{"formula": "MgRh4Ge6", "sg": "I-42m", "case": "neutral N interstitial, 33-atom cell, from the pure elements", "xc": "PET-OMat-S (machine-learned potential)", "defect formation energy [eV]": 1.12}
{"formula": "FePd3", "sg": "No. 139", "case": "neutral Pd on the Fe site, 32-atom supercell, Fe-rich conditions", "xc": "MACE-MPA-0 (machine-learned potential)", "defect formation energy [eV]": 0.41}
{"formula": "Ge2Si", "sg": "Cm", "case": "neutral Ge-on-Si antisite (site 1 of 4), 72-atom cell, Ge-rich", "xc": "PET-OMat-S (machine-learned potential)", "defect formation energy [eV]": 0.02}
{"formula": "La2Pd4AuSb3", "sg": "No. 115", "case": "neutral Sb self-interstitial, 30 atoms per supercell, pure elements as reference", "xc": "r2SCAN", "remark": "doubtful: it includes the strain energy of another functional's geometry", "defect formation energy [eV]": 2.28}
{"formula": "In5AlAs3Sb3", "sg": "No. 6", "case": "neutral H in an interstitial position, 24 atoms per supercell, pure elements as reference", "xc": "PBEsol", "defect formation energy [eV]": 1.04}
{"formula": "Sn2PtS2Se4", "sg": "No. 156", "case": "neutral S vacancy (next to 3 Sn), 36 atoms per supercell, pure elements as reference", "xc": "HSE06", "remark": "doubtful: it includes the strain energy of another functional's geometry", "defect formation energy [eV]": 1.49}
{"formula": "SrBeSbH", "sg": "No. 156", "case": "neutral Sr vacancy, 72 atoms per supercell, pure elements as reference", "xc": "PET-OMat-S (machine-learned potential)", "defect formation energy [eV]": 3.29}
{"formula": "SrAuF4", "sg": "No. 140", "case": "neutral Sr vacancy, 24 atoms per supercell, pure elements as reference", "xc": "SevenNet-0 (machine-learned potential)", "defect formation energy [eV]": 8.19}
{"formula": "Al2CO", "sg": "No. 122", "case": "neutral He in an interstitial position, 32 atoms per supercell, pure elements as reference", "xc": "r2SCAN", "defect formation energy [eV]": 2.39}
{"formula": "Nb6AlGa", "sg": "No. 200", "case": "neutral Nb vacancy, 32 atoms per supercell, pure elements as reference", "xc": "r2SCAN", "defect formation energy [eV]": 2.08}
{"formula": "Ta3Ru4Cu", "sg": "Pmmm", "case": "neutral Cu vacancy, 32-atom cell, from the pure elements", "xc": "PBEsol", "defect formation energy [eV]": 1.88}
{"formula": "MgPd2Cu", "sg": "No. 123", "case": "neutral C in an interstitial position, 32 atoms per supercell, pure elements as reference", "xc": "r2SCAN", "defect formation energy [eV]": 1.84}
{"formula": "Ta3In", "sg": "No. 223", "case": "neutral Ta on the In site, 32-atom supercell, Ta-rich conditions", "xc": "r2SCAN+SOC", "defect formation energy [eV]": -0.88}
{"formula": "Hf3Fe2Ni", "sg": "No. 123", "case": "neutral Ni on the Fe site, 24 atoms per supercell, pure elements as reference", "xc": "LDA", "remark": "doubtful: it includes the strain energy of another functional's geometry", "defect formation energy [eV]": -0.04}
{"formula": "V2OF4", "sg": "No. 2", "case": "neutral F vacancy (3-fold site), 28 atoms per supercell, pure elements as reference", "xc": "r2SCAN", "defect formation energy [eV]": 6.11}
{"formula": "TiMo3Ge7Si", "sg": "No. 6", "case": "neutral Ge vacancy (next to 2 Ge, 2 Mo and 2 Ti), 24 atoms per supercell, pure elements as reference", "xc": "HSE06", "remark": "doubtful: it includes the strain energy of another functional's geometry", "defect formation energy [eV]": 2.77}
{"formula": "NaAcFeH6", "sg": "No. 156", "case": "neutral H vacancy (site 2 of 2), 27 atoms per supercell, pure elements as reference", "xc": "rSCAN", "remark": "doubtful: it includes the strain energy of another functional's geometry", "defect formation energy [eV]": 1.46}
{"formula": "TaW3SSe7", "sg": "No. 6", "case": "neutral Se vacancy (site 2 of 7), 24 atoms per supercell, pure elements as reference", "xc": "r2SCAN+rVV10", "defect formation energy [eV]": 3.16}
{"formula": "TiNbCN", "sg": "No. 187", "case": "neutral N vacancy (next to 5 Ti), 36 atoms per supercell, pure elements as reference", "xc": "HSE06", "remark": "doubtful: it includes the strain energy of another functional's geometry", "defect formation energy [eV]": 3.04}
{"formula": "Hg5O4Cl2", "sg": "Ibam", "case": "neutral O interstitial, 44-atom cell, from the pure elements", "xc": "r2SCAN+D4", "defect formation energy [eV]": 1.40}
{"formula": "tetragonal CsO2", "sg": "I4/mmm", "case": "neutral N interstitial, 24-atom cell, Cs-rich", "xc": "SevenNet-0 (machine-learned potential)", "defect formation energy [eV]": -0.77}
{"formula": "MgZrRhIn", "sg": "No. 216", "case": "neutral Zr vacancy, 32 atoms per supercell, pure elements as reference", "xc": "PBEsol", "defect formation energy [eV]": 0.37}
{"formula": "VRh2Ga", "sg": "No. 139", "case": "neutral vanadium vacancy, 32 atoms per supercell, pure elements as reference", "xc": "PBEsol", "defect formation energy [eV]": 1.89}
{"formula": "MgSc4C2S", "sg": "No. 187", "case": "neutral S vacancy, 32 atoms per supercell, pure elements as reference", "xc": "HSE06", "remark": "doubtful: it includes the strain energy of another functional's geometry", "defect formation energy [eV]": 4.45}
{"formula": "HgZnS2", "sg": "No. 6", "case": "neutral S vacancy (site 4 of 6), 24 atoms per supercell, pure elements as reference", "xc": "LDA", "defect formation energy [eV]": 2.94}
{"formula": "TiNbZn2", "sg": "No. 123", "case": "neutral Zn vacancy, 32 atoms per supercell, pure elements as reference", "xc": "r2SCAN", "defect formation energy [eV]": 2.57}
{"formula": "Ta3Nb2TiC6", "sg": "No. 2", "case": "neutral C vacancy (next to 3 Nb and 3 Ta), 24 atoms per supercell, pure elements as reference", "xc": "PBEsol", "defect formation energy [eV]": 0.41}
{"formula": "Ba2ZnUO6", "sg": "Fm-3m", "case": "neutral Zn-on-Ba antisite, 30-atom cell, from the pure elements", "xc": "r2SCAN", "defect formation energy [eV]": 5.09}
{"formula": "Y3Zn9Al2", "sg": "No. 12", "case": "neutral Y vacancy (17-fold site), 28 atoms per supercell, pure elements as reference", "xc": "r2SCAN+SOC", "remark": "doubtful: it includes the strain energy of another functional's geometry", "defect formation energy [eV]": 3.53}
{"formula": "AgCu2SbTe4", "sg": "No. 121", "case": "neutral Sb vacancy, 40 atoms per supercell, pure elements as reference", "xc": "r2SCAN", "defect formation energy [eV]": 1.75}
{"formula": "Sr2H2BrI", "sg": "No. 99", "case": "neutral Br self-interstitial, 24 atoms per supercell, pure elements as reference", "xc": "r2SCAN+rVV10", "remark": "doubtful: it includes the strain energy of another functional's geometry", "defect formation energy [eV]": 0.14}
{"formula": "GaGeSb", "sg": "P-3m1", "case": "neutral Ge vacancy, 24-atom cell, from the pure elements", "xc": "SevenNet-l3i5 (machine-learned potential)", "defect formation energy [eV]": 0.96}